Formula  Space group  System  Functional  Remark  Result
reaction SiH3Cl* → SiH3* + Cl* on Si-terminated IrSi(011) (axes b < a < c) precovered with 8.9 Cl per nm²  -  1.57 nm² cell  harmonic transition-state theory on RPBE//rev-vdW-DF2  the layer rearranges into a higher form than its reference, and a lower one may exist  log10 of the reverse rate constant in s⁻¹ at 300 °C, per site at unit coverages -4.7; log₁₀ of the reaction probability per gas-surface collision at 300 °C, without blocking by the layer -30.4
the gas-phase protolysis Sc(acac)3 + CH3OH → Sc(CH3O)(acac)2 + Hacac  -  Hacac: acetylacetone (enol), acac: acetylacetonate  PW6B95-D3(BJ)//ωB97X-D3(BJ)  the same calculation in ωB97M-V missed its lab check on transition metals' reaction enthalpies  ΔrH(298 K) 70.9 kJ mol⁻¹
hydroxyl-covered monoclinic HfO₂(-111) with OH densities of 2.3 nm⁻² (terminal) and 2.3 nm⁻² (bridging)  -  C atom (in C12H30N4W; bonded to 3 H and C; 2.4 Å above the adsorbate-free surface's top heavy atom; one of 3 alike) of reacted W(NtBu)2(NMe2)2 (turned into C12H31N4OW (with OH from the slab, on Hf and O)), coverage 0.57 per nm²  HSE06 ΔSCF on r2SCAN+rVV10 geometries  not checked against measurements; other products may be lower  core-level C 1s binding-energy shift (relative to C bonded to 3 H and C in gaseous W(NtBu)2(NMe2)2) -0.56 eV
InAl3P4  P-43m  W on In's site, an ordered alloy  DD-RSH-CAM  -  PL band width W(300 K) for hole capture by the 0 state 0.26 eV
α-quartz SiO2(0001) with 9.7 geminal silanols per nm², after 6.3 exchanges per nm² of OH for Cl  -  one impact of a neutral 50 eV Ar atom, incident along the normal, aimed at a point 0.1 Å from the highest Si atom, on a line that passes 1.97 Å from Cl 2.7 Å above the top and 1.32 Å from H 1.7 Å above the top, slab at 0 K, depths below the host's highest atom, negative above it  r2SCAN molecular dynamics  one trajectory, not a mean  projectile depth in the 0.8 fs snapshot -5.85 Å; projectile depth in the 5 fs snapshot -5.20 Å; projectile depth in the 9.2 fs snapshot -4.55 Å; projectile depth in the 13.4 fs snapshot -3.90 Å; projectile depth in the 17.7 fs snapshot -3.25 Å; projectile depth in the 22.1 fs snapshot -2.61 Å
hydroxylated (0001) slab of hexagonal La₂O₃ bearing 10.0 OH per square nanometer of surface  -  reaction O-H* + O-Ta(NMe2)4* → (O)2Ta(NMe2)3* + HNMe2 (later ligand exchange; following O-H* + Ta(NMe2)5 → O-Ta(NMe2)4* + HNMe2; the grafted Ta is bonded to one O of the surface), 1.20 nm² cell  transition-state theory on rev-vdW-DF2//r2SCAN+rVV10  r2SCAN+rVV10 missed its lab check on barriers; the products lie above the transition state  log10 k (k in s⁻¹) at 100 °C 8.5; log10 k (k in s⁻¹) at 200 °C 9.4; log10 k (k in s⁻¹) at 300 °C 9.9; log10 k (k in s⁻¹) at 400 °C 10.3
Al₃GaP₄  P-43m  point defect Crᵢ, an ordered alloy  HSE06  a lower state may be missing; this method missed its lab check  lowest charge state that is stable 0.00 e
the aqueous equilibrium [Te(C4H3O6)(OH)4]⁻ ⇌ [Te(C4H2O6)(OH)4]²⁻ + H⁺  -  ligand, in any protonation state: L-tartrate  DLPNO-CCSD(T)/CBS//B3LYP-D4 plus ωB97M-V/SMD solvation with no outer waters and a literature proton hydration energy  the same calculation in ωB97M-V/SMD missed its lab check; the method's mean absolute error on like measurements is 4.4 log units  acid ionization constant (pK_a) at 25 °C 3.3
amorphous indium gallium zinc oxide with an atomic ratio of In:Ga:Zn = 1:4:1  -  O atom (bonded to 1 In and 2 Ga at 1.84 to 2.15 Å), defect-free, quenched sample 8  LAK on r2SCAN geometries  such values missed their lab check; a learned potential made the glass  ¹⁷O QCC (C_Q) 5.96 MHz
(La, Nb)-codoped t-ZrO₂ (P42/nmc) with dopants on 6.25% and 6.25% of cation sites, respectively  -  clamped to the polar phase's (001) plane at 0% biaxial strain, in its own lowest orientation, one quasi-random Zr28La2Nb2O64 cell  r2SCAN  the same calculation in r2SCAN+rVV10 missed its lab check  film energy relative to the polar orthorhombic phase (Pca2_1) film 7.4 meV per formula unit
ZnO  P6₃mc  wurtzite structure, under a constant hydrostatic pressure of 4 GPa, in shear on (0001) along [1-100], other stresses relaxed, stress and strain counted from the hydrostatic state  r2SCAN  -  shear stress (true) at 21% applied shear strain 6.06 GPa; shear stress (true) at 24.5% applied shear strain 6.64 GPa; shear stress (true) at 28% applied shear strain 7.06 GPa; shear stress (true) at 31.5% applied shear strain 7.21 GPa; shear stress (true) at 35% applied shear strain 7.06 GPa
the reaction Al(CH3)3* + MoO2I2* → Al(CH3)3I* + MoO2I* on Mo(111)  -  -  RPBE//rev-vdW-DF2  a bond is so stretched that an adsorbate may be little more than its pieces; the barrier may be far too high, as the path may not begin at the reactant's lowest pose; only an estimate, as no saddle converged; further bonds break past the saddle  activation energy relative to the separately adsorbed reactants 3.20 eV
amorphous In-Zn oxide (In:Zn = 1:2)  -  O atom (bonded to 4 Zn; to 5 Zn without the defect; 2.51 Å from the defect) at an O vacancy with one H 2.9 Å away (charge -1; as H on metal; the missing O was bonded to 4 Zn; the metals nearest to the vacant site are Zn at 1.5 Å, Zn at 1.6 Å, Zn at 1.8 Å, Zn at 2.3 Å and Zn at 3.2 Å)  HSE06 on r2SCAN geometries  such values missed their lab check; a learned potential made the glass; it may ionize in a larger cell; metals trap two of the electrons, and in HSE06 such forms are almost never as stable as charge +1; the sign means little, as η is near 1  ¹⁷O QCC (C_Q) 2.73 MHz
wurtzite AlN  P63mc  Sc on Al's site next to interstitial H, net spin 0 μB at charge +1 and 1 μB at charge 0, in a metastable form at charge +1  DD-r2SCAN  one charge is never the lowest (negative U); one vibration describes it poorly; such values missed their lab check  Huang–Rhys factor on the q = +1 potential energy surface, starting from the q = 0 structure 18; effective phonon energy ħΩ in charge state +1, along the +1/0 configuration coordinate 219 meV; Huang–Rhys factor on the q = 0 potential energy surface, starting from the q = +1 structure 29; effective phonon energy ħΩ in charge state 0, along the +1/0 configuration coordinate 50 meV; photoluminescence linewidth at 0 K for recombination of a conduction-band electron with the defect in charge state +1 0.47 eV
extra W atom in organosilicate glass (SiCOH) whose bridges are one-quarter CH₂  -  charge +1, mean over cells  HSE06 on r2SCAN geometries  not checked against measurements; the glass is a bond-switching model; a lower path may be missing; charge or spin leaves the guest in some cells; an electronic state is unsure; a saddle is unconfirmed  Em (10 Å, from lowest-energy site) 4.17 eV
dissociation of adsorbed AlI₃ into adsorbed AlI₂ and I on the Ti-covered, Al-terminated Al₃Ti(110) surface (17.9 Ti nm⁻²)  -  1.4 nm² cell  harmonic transition-state theory on optB88-vdW//rev-vdW-DF2  the same calculation in rev-vdW-DF2 missed its lab check on clean surfaces' barriers; the surface itself rearranges; the program warned about an electronic state; the saddle is mainly another motion than the bond's breaking; may be too fast, as any rise to the separated fragments isn't counted; further bonds break past the saddle  base-10 logarithm of the reactive sticking coefficient at 300 °C 0.0